Computed values

| formula | space group | system | method | remark | result |
|---|---|---|---|---|---|
| interstitial H in amorphous In-Zn oxide (In:Zn = 5:1) | - | 174-atom sample no. 4 | HSE06 + transition-state theory with r²SCAN prefactors | a learned potential made the glass; the activation energy is too high, to judge by measurements | lg(D / cm² s⁻¹) at 100 °C for q = +1 -18.5; lg(D / cm² s⁻¹) at 200 °C for q = +1 -15.1; lg(D / cm² s⁻¹) at 300 °C for q = +1 -12.8 |
| R3m InGaZnO4 with Ta substituted for 4% of the In atoms (4.9×10²⁰ cm⁻³) | - | non-SOC calculation, crystal with distinct Ga and Zn layers, ordered array of charge-neutral dopants, undoped lattice constants from r2SCAN | TASK on r²SCAN geometries | not checked against measurements; the Fermi level is uncertain | penetration of the Fermi level into the conduction band 0.955 eV |
| hydroxylated β-Ga2O3(010), with 5.8 terminal OH and 5.8 bridging OH per nm² | - | O atom (in C2H5O; bonded to C, and to Ga of the surface; accepting an H bond from O) of the adsorbed product of the step OH* + EtOH → OEt* + H2O, coverage 0.73 per nm² | r²SCAN ΔSCF on r²SCAN+rVV10 geometries | its lab check passed, but had no case like this; the product may have lower forms | binding energy Eb of the oxygen 1s level with respect to the vacuum level of the surface without adsorbates (calibrated to one measured line) 536.06 eV; binding energy offset of the oxygen 1s photoemission peak from the substrate's own peak 0.32 eV; O 1s XPS shift due to initial-state effects, measured from the substrate's own peak -0.28 eV; O 1s core-level shift from the substrate line (final-state part only) 0.60 eV |
| SiH3Cl(ads) → SiH3(ads) + Cl(ads) on Si-terminated CoSi2(111), CO-precovered at 3.6 nm⁻² | - | in-plane cell area 1.12 nm² | harmonic transition-state theory on RPBE//rev-vdW-DF2 | - | log10(k_rev/s⁻¹) at 300 °C, per site at unit coverages 1.1; log10 of the unblocked reaction probability per gas-surface encounter at 300 °C (no blocking by the layer) -15.2 |
| Rh(C2H4)2(acac) adsorbed on Rh(111) precovered with 7.6 CO per nm² | - | 1.57 nm² cell, acac: acetylacetonate | rev-vdW-DF2 | - | Bader charge on the adsorbate (net) 0.09 e; Δφ on adsorption -1.12 eV; upper end of the adsorbate's harmonic vibrational spectrum 3195 1/cm |
| otherwise H-terminated 3C-SiC(001)-(2×1) surface | - | reaction SiCl2(g) → SiCl2* (addition to dangling bonds; the Si atom bridges the two sites) at the two atoms of one dimer (bare Si and bare Si), A = 1.52 nm² per surface cell | r²SCAN+rVV10 | - | ΔE_ZPE of the product state, referenced to the separated reactants 0.08 eV |
| hexagonal lanthanum oxide | - | germanium–fluorine complex (Ge_La–F_O), charge +1, spin 1/2, on the O site with 6 La at a mean 2.73 Å, about Cs symmetry, nucleus: O with 1 Ge at 1.93 Å and 3 La at 2.50 to 2.58 Å, 1.93 Å from the atom with the most spin | HSE06 | this charge is never the stable one | ¹⁷O A_iso -103 MHz; axial component of the ¹⁷O hyperfine tensor, (A∥ − A_iso)/2 -20.2 MHz; ¹⁷O quadrupole coupling constant -4.59 MHz; electric field gradient asymmetry parameter 0.07; atomic spin population (Voronoi partitioning) 0.139 electrons; spin-up minus spin-down s occupation in the atom's PAW sphere 0.012 electrons |
| 2H-molybdenum disulfide | P6_3/mmc | nitrogen–fluorine complex (N_S–F_S), 2H polytype, at the measured lattice, charge 0, C3v symmetry, local vibrational mode: the 3rd highest of 3, mostly of atoms other than the defect's N and F, in a phonon gap | r2SCAN | its lab check passed, but had no case like this | harmonic ¹⁴N → ¹⁵N isotope shift for the defect N atom -0.5 1/cm |
| inward diffusion of F at the Si/Ti-terminated Ti5Si3(0001) surface | - | the most weakly bound atom of an adsorbed layer of 10.4 F atoms/nm² (5 per cell), with the others left on the surface, from its most stable site on the surface to that up to 2.15 Å deep | BEEF-vdW on rescaled rev-vdW-DF2 geometries | not checked against measurements; metastable, as a structure with one of the layer's atoms under the surface lies lower | overall ΔE‡ (no ZPE correction) 0.95 eV |
| amorphous In-Ga oxide (In:Ga = 1:2) | - | mean spectrum of 8 random O atoms, defect-free, quenched sample 6, 1 eV broadening, energy scale calibrated to ZnO's measured peak | r²SCAN with a full core hole | such values missed their lab check; a learned potential made the glass | oxygen K-edge XAS onset (0.25 Mb cross-section threshold) 532.42 eV; centroid energy of the O K-edge absorption spectrum between 528 and 548 eV 538.78 eV; photon energy of the 1st of 2 absorption maxima at the oxygen K edge 534.4 eV; O K-edge XAS peak position (peak 2 of 2) 537.9 eV |
| amorphous In-Ga-Zn oxide (In:Ga:Zn = 2:1:2) | - | Zn atom (bonded to 4 O and 1 H; to 5 O without the defect; 1.68 Å from the defect) at interstitial H (charge -1; as H on metal; nearest metals Zn at 1.7 Å, Zn at 1.7 Å, In at 3.2 Å, In at 3.2 Å and Zn at 3.5 Å) | LAK on r²SCAN geometries | such values missed their lab check; a learned potential made the glass; usually not the lowest form at this charge | zinc-67 quadrupolar coupling C_Q -18.4 MHz |
| reaction Ru(chd)(CO)3* → Ru(chd)(CO)2* + CO* on Ru(10-15) precovered with 5.9 CO per nm² | - | 1.69 nm² cell, chd: 1,3-cyclohexadiene | harmonic transition-state theory on optB88-vdW//rev-vdW-DF2 | the same calculation in rev-vdW-DF2 missed its lab check on clean surfaces' barriers; any barrier to entering the layer is left out; may be too fast, as any rise to the separated fragments isn't counted | log10 of the unblocked reaction probability per gas-surface encounter at 300 °C (no blocking by the layer) 0.0 |
| MgZnSe2 | P-4m2 | nitrogen-for-selenium substitution, atomically ordered alloy | HSE06 | a lower state may be missing; the host's gap may be too narrow; not checked against measurements | (+/-) CTL above the VBM 0.39 eV; (+/-) CTL below the CBM 2.55 eV |
| (100)-oriented freestanding β-Ga2O3 (C2/m) film 6 cation layers thick | - | indexed on a 12.2 × 3.0 × 5.8 Å cell, 2×1 cell, bare, doped with 1 Si for Ga and 1 N for O per 35 Å² cell, dopants in the second cation layer | r²SCAN on r²SCAN+rVV10 geometries | the same calculation in r2SCAN+rVV10 missed its lab check | segregation energy, E(Si at this site) − E(Si at slab center) -0.145 eV per Si |
| Si0.5Ge0.5(100)-(2×1), with one H on each dimer atom, then modified (H replaced by Cl: 4.9 per nm²) | - | recoil ejection of Cl from the surface, kick along the outward normal to the Cl atom, which has 1 Cl-Ge bond to the surface and is outermost, 1.22 nm² cell at 0 K | HSE06 on r²SCAN geometries | not checked against measurements | single-point removal energy of neutral Cl with no geometry optimization 3.56 eV |
| amorphous indium zinc oxide with an atomic In:Zn ratio of 1:5 | - | Zn atom (bonded to 4 O; 2.52 Å from the defect) at interstitial H (charge -1; as a hydroxyl; nearest metals Zn at 2.5 Å, Zn at 2.5 Å, Zn at 2.5 Å, Zn at 2.6 Å and Zn at 3.1 Å) | r2SCAN | such values missed their lab check; a learned potential made the glass; it may ionize in a larger cell; metals trap two of the electrons, and in HSE06 such forms are almost never as stable as charge +1 | zinc-67 quadrupolar coupling C_Q -20.0 MHz; quadrupolar asymmetry parameter ηQ 0.80 |